Calculated properties

With PET-MAD-S 1.6 (machine-learned potential), we obtain for BaCaAg2Si2 [Pmm2] a bulk modulus B<sub>0</sub> of 51 GPa.

Calculations on orthorhombic GePb<sub>4</sub>C<sub>4</sub>Sn [Imm2] with MACE-MPA-0 (machine-learned potential) yield a bulk modulus B<sub>0</sub> of 72 GPa.

With SevenNet-0+D3(BJ) (machine-learned potential), we obtain for trigonal LiBaGaF<sub>6</sub> [P-31c] a bulk modulus B<sub>0</sub> of 49 GPa.

With PET-OMat-S (machine-learned potential), we obtain for orthorhombic WVC [Pna2<sub>1</sub>] a bulk modulus B<sub>0</sub> of 279 GPa.

Calculations on hexagonal TaMo<sub>5</sub>N<sub>6</sub> [P-6m2] with PET-OMat-S (machine-learned potential) yield a bulk modulus B<sub>0</sub> of 348 GPa.

Calculations on orthorhombic BiSc<sub>2</sub>N<sub>3</sub> [Immm] with PET-MAD-S 1.6+D3(BJ) (machine-learned potential) yield a bulk modulus B<sub>0</sub> of 175 GPa.

With GGA-PBE, we obtain for cubic Li<sub>2</sub>TlAl [Fm-3m] a bulk modulus B<sub>0</sub> of 34 GPa.

Calculations on t-selenium with r2SCAN meta-GGA (remark: doubtful: it relaxed to a cell whose proportions differ from the given one's by over 8%) yield a bulk modulus B<sub>0</sub> of 14 GPa. In the lab, it shows a bulk modulus of 9.1 GPa (hexagonal, 298 K).